Calculated properties

When the gas-phase dissociative electron attachment e⁻ + Ti(NMe2)3(OSiH3) → Ti(NMe2)3 + SiH3O⁻ is calculated with r²SCAN-D4//ωB97X-D3(BJ) (remark: not checked against measurements), the thermochemical threshold at 0 K is 2.29 eV.
When an O atom (bonded to 4 In; to 3 In without the defect; 2.96 Å from the defect) at an O vacancy (charge 0; the missing O was bonded to 2 In and 2 Zn; nearest metals In at 1.6 Å, In at 1.8 Å, Zn at 2.3 Å, Zn at 2.5 Å and Zn at 3.2 Å) in a-InGaZnO (In:Ga:Zn = 3:1:1) is calculated with HSE06 on r²SCAN geometries (remark: such values missed their lab check; a learned potential made the glass; includes a lasting rearrangement of the glass), the ¹⁷O C_Q is 4.05 MHz.
When the Zr_Y–V_O center in cubic yttrium oxide (charge -1, on the Y site with 6 O at 2.25 to 2.33 Å, atom: Zr with 5 O at 2.09 to 2.39 Å, part of the defect) is calculated with r²SCAN ΔSCF (remark: such values missed their lab check, which had only other elements; the ground state's spin is unsure), the initial-state component of the Zr 3d XPS chemical shift, referenced to zirconium substituting for yttrium in the +1 charge state is -1.52 eV.
We ran PBEsol on HSE06 geometries on interstitial Ti in zinc-blende GaAs (space group F-43m) (charge +1, spin 3/2, about Td symmetry, nucleus: Ga with 4 As at 2.45 to 2.46 Å, 8.39 Å from the atom with the most spin, mean of 24 alike) and found that its N↑ − N↓ in the atom's Voronoi cell is 0.002 electrons.
We ran HSE06 on r²SCAN geometries on an O atom (bonded to 3 Ga; 3.43 Å from the defect) at an O vacancy (charge +2; the missing O was bonded to 3 Ga; nearest metals Ga at 1.9 Å, Ga at 1.9 Å, Ga at 2.0 Å, Ga at 3.1 Å and Ga at 3.2 Å) in amorphous Ga2O3 (remark: such values missed their lab check; a learned potential made the glass) and found that its ¹⁷O C_Q is 4.44 MHz.
When La diffusing by the vacancy mechanism in Nb4N3 (space group #139) (occupying the Nb lattice site, associated with a missing Nb atom) is calculated with r²SCAN (remark: not checked against measurements; activation energies built on it missed their lab check), the migration barrier within the (001) plane is 3.34 eV, the upper bound on the migration barrier for three-dimensional diffusion is 4.56 eV and the energy of the highest solute–vacancy exchange transition state above the lowest-energy solute–vacancy pair is 2.99 eV.
When the aqueous cleavage of the Si-O bond of Si(CH=CH2)(CH3)2-OSiH3 (a cluster model of a silylated oxide or low-k film) by HF (extra explicit waters: 3, etchant: 1 M, mechanism: associative) is calculated with ωB97M-V/C-PCM//B3LYP-D4 (remark: this method missed its lab check), the ΔG of the reactant complex vs. separated reactants (25 °C) is 32.3 kJ mol⁻¹, the free energy of activation from the separated reactants to the first transition state at 25 °C (Si–F bond formation with 2 hydrogen transfers) is 113.5 kJ mol⁻¹, the relative Gibbs energy of the intermediate adduct (25 °C, separated reactants taken as zero) is 108.9 kJ mol⁻¹ and the product-complex free energy at 25 °C, referenced to the free reactants is 23.2 kJ mol⁻¹.
When the aqueous hydrolysis of the Si-O bond of Si(OH)3-OPO(OH)2 (a cluster model of phosphosilicate glass) assisted by H3PO4 (extra explicit waters: 3, etchant: 1 M, mechanism: associative) is calculated with PBE0-D3(BJ)/SMD//B3LYP-D4 (remark: this method missed its lab check), the ΔG of the reactant complex vs. separated reactants (25 °C) is -28.4 kJ mol⁻¹ and the product-complex free energy at 25 °C, referenced to the free reactants is -19.7 kJ mol⁻¹.
When diffusion of interstitial O in zirconium disilicide (space group #63) (at the top of the highest barrier on the 3D diffusion pathway, 1 Si and 2 Zr neighboring O) is calculated with r²SCAN, the Bader charge on O is -1.59 e and the V_Bader(O) is 10.3 Å3.
We ran r²SCAN on HSE06 geometries on the C_B–O_N center in c-boron nitride (charge +1, spin 1/2, about C3v symmetry, nucleus: B with 4 N at 1.56 Å, 4.84 Å from the atom with the most spin, mean of 3 alike) (remark: in a test radical the isotropic part was over 25% off the all-electron value) and found that its isotropic component of the boron-11 hyperfine interaction is 1.35 MHz and its axial part b of the boron-11 hyperfine tensor (where A∥ = a + 2b) is 0.27 MHz.
When diffusion of interstitial S in titanium trialuminide (space group #139) (fastest diffusion direction, in the (001) plane, p(H2S) = p(H2) = 1 bar, assuming a dilute solution and no compound formation) is calculated with r²SCAN + harmonic transition-state theory (remark: not checked against measurements; one saddle of the network is mostly a move of host atoms, with an assumed prefactor), the common logarithm of the permeability coefficient in atoms per metre per second at 100 °C is -18.8, the common logarithm of the permeability coefficient in atoms per metre per second at 400 °C is -1.8 and the common logarithm of the permeability coefficient in atoms per metre per second at 800 °C is 6.2.
When heavily Te-doped AlN (P6₃mc) at a doping level of 6.7×10²⁰ cm⁻³ (1.39% of N replaced) (periodic neutral dopants, r2SCAN lattice of the undoped material, dopant site symmetry m, SOC not included) is calculated with LAK on r²SCAN geometries (remark: not checked against measurements), the theoretical average energy above E_v of the dopant-induced gap band in the minority-spin channel is 0.70 eV, the theoretical lowest energy of the in-gap impurity band in the minority-spin channel with respect to the valence band edge is 0.48 eV, the theoretical E_top − E_VBM of the minority-spin in-gap impurity band is 0.93 eV, the occupancy of the minority-spin in-gap impurity band is 100 %, the Te site-projected character of the minority-spin impurity band (IB) within the bandgap is 39 % and the degree of localisation of the minority-spin in-gap impurity band on the atoms neighbouring Te is 7 %.
When cubic rocksalt (B1) GaN with lithium and silicon substituting 8.33% and 16.7% of the cations, respectively (zero pressure, one Ga36Si8Li4N48 SQS) is calculated with DFT-LDA (remark: the same calculation in r2SCAN+rVV10 missed its lab check), the energy above the wurtzite phase is 710.0 meV per formula unit.
We ran r²SCAN ΔSCF on r²SCAN+rVV10 geometries on a C atom (in C5H4; bonded to 2 C, and to 2 Ir of the surface) of the adsorbed product of the step C5H5* → C5H4* + H* (earlier: Cp is adsorbed alone) on bare Ir(111) surface (surface concentration Γ = 0.98 nm⁻²) (remark: its lab check passed, but had no case like this; the product may have lower forms) and found that its C 1s binding energy (referenced to the Fermi level, calibrated to one measured line) is 284.09 eV.
We ran HSE on interstitial H in the Si2N2O/Si(001) interface region (5.6 Å into Si from interface 1, 2 Si bonds at q = +1, 1 Si bonds at q = -1) (remark: one site in one model) and found that its integrated spin density in charge state 0 is 1 Bohr magnetons, its d_min of the H atom (bond to Si, q = 0) is 1.614 Å, its partial charge of the hydrogen atom from intrinsic atomic orbitals, charge state 0 is -0.11 e and its largest atomic Hirshfeld spin population, on Si, charge state 0 is 0.21 Bohr magnetons.
When a Cl atom (bonded to Ta; Cl-Ta 2.26 Å; one of 2 alike) of intact adsorbed TaCl5 on fluorinated monoclinic HfO2(-111), with 18.3 F per nm² (coverage 0.76 per nm²) is calculated with PBEsol ΔSCF on r²SCAN+rVV10 geometries (remark: its lab check passed, but had no case like this; the surface is metastable, as it has a lower form; partly dissociated, with a bond stretched by over 18%; a bond of the surface opens), the BE(Cl 2p3/2) relative to E_vac of the surface prior to adsorption (single-line experimental calibration) is 206.39 eV.
We ran rev-vdW-DF2 on r²SCAN+rVV10 geometries on one H2 molecule in La2Si2O7 (amorphous) (at one cell's bottleneck, in a ring of 3 La, 1 Si and 4 O atoms, centred 1.73 Å from the nearest atom of the undisturbed glass, closest contact H to O 1.99 Å) (remark: not checked against measurements; a learned potential made the glass; bonds of the glass change; a lower path may be missing) and found that its permeation barrier (highest point on the lowest-barrier path through the glass, relative to the free gas) is 1.12 eV and its E_TS − E_min for diffusion (TS: highest point of the easiest path through the glass, min: lowest-energy site) is 1.10 eV.
When gaseous Ga(NCO) (name: (isocyanato)gallium) is calculated with binary-encounter-Bethe (BEB) theory on G0W0 levels//ωB97X-D3(BJ) (remark: this method missed its lab check), the peak total electron-impact ionisation cross-section is 8.05 Å².
We ran HSE on the Hf_La–O_i center in hexagonal lanthanum oxide (charge-state-specific ground-state geometry) (remark: the supercell may bias an open shell's anisotropy; not checked against measurements) and found that its linear strain dependence of the formation energy under in-plane biaxial tension on (001), defect charge +2, Fermi level pinned at the valence band edge is 34 meV/%, its strain derivative of the defect formation energy for uniaxial stress along [100] (tensile strain positive), charge state +2, E_F at the VBM, minimum over defect orientations is -22 meV/% and its max. dE_f/dε over orientations (uniaxial stress ∥ [100], tensile ε > 0, q = +2, E_F = E_VBM) is 59 meV/%.
We ran BEEF-vdW on rev-vdW-DF2 geometries on an ordered monolayer of the thiol C10H5F17S (R-SH → RS* + ½ H2, R = 1H,1H,2H,2H-perfluorodecyl) on clean palladium (111) surface (grafting density 3.05 molecules/nm², 1 per simulation cell) (remark: this kind of calculation missed its lab check; r2SCAN+rVV10's magnetism here may be an artefact; such changes were mostly too negative) and found that its Φ_coated − Φ_uncoated is 0.22 eV.
When Ru(0001)-supported Mg3 cluster (most stable structure located, not reacted with the substrate) is calculated with GGA-PBEsol (remark: the same calculation in r2SCAN+rVV10 missed its lab check; a much lower form may have been missed; the program warned about an electronic state; the heaped form may be barely stable, or a saddle), the binding energy per atom relative to isolated adatoms (positive = bound) is -0.10 eV, the single-atom removal energy, referenced to an isolated adatom on the surface is -0.18 eV, the formation energy per atom relative to the bulk metal is -0.78 eV and the energy released per atom on forming the adsorbed cluster from free gas-phase atoms (positive if exothermic) is 2.50 eV.
When the reaction HfH(cyclo[CCHCHCHCH])Cl* → Hf(cyclo[CCHCHCHCH])Cl* + H* on Hf/N-terminated HfN(100) is calculated with harmonic transition-state theory on optB88-vdW//rev-vdW-DF2 (remark: the same calculation in rev-vdW-DF2 missed its lab check on barriers), the log10 of the forward rate constant in s⁻¹ at 200 °C is 2.3, the log10 of the forward rate constant in s⁻¹ at 300 °C is 4.2, the log10 of the forward rate constant in s⁻¹ at 400 °C is 5.6 and the 300 °C reverse rate constant per site at unit coverages, log10(k/s⁻¹) is 9.3.
We ran r²SCAN on an O atom (bonded to 4 Ga; 2.83 Å from the defect) at an O vacancy holding one H (charge -1; as H on metal; the missing O was bonded to 1 In and 2 Ga; nearest metals Ga at 1.4 Å, Ga at 1.6 Å, In at 2.4 Å, Ga at 2.8 Å and Ga at 3.4 Å) in amorphous In-Ga oxide (In:Ga = 1:5) (remark: such values missed their lab check; a learned potential made the glass; metals trap two of the electrons, and in HSE06 such forms are almost never as stable as charge +1) and found that its ¹⁷O C_Q is 2.20 MHz and its EFG asymmetry parameter η is 0.69.
When an O atom (neighbours Ga at 1.84 Å (which has 4 O), Ga at 1.92 Å (3 O), In at 2.11 Å (5 O); 2.52 Å from the defect) at an O vacancy holding one H (charge -1; as H on metal; the missing O was bonded to 1 In and 2 Ga; nearest metals Ga at 1.8 Å, In at 2.1 Å, Ga at 2.4 Å, In at 3.0 Å and Ga at 3.6 Å) in amorphous ternary oxide containing indium and gallium in a mole ratio of 1 to 2 is calculated with LAK ΔSCF on r²SCAN geometries (remark: not checked against measurements; a learned potential made the glass; it may ionize in a larger cell; metals trap two of the electrons, and in HSE06 such forms are almost never as stable as charge +1; without the cell's charged background, about 0.2 eV higher per unit of positive charge), the O 1s binding energy relative to the average for oxygen in the defect-free film is 0.57 eV.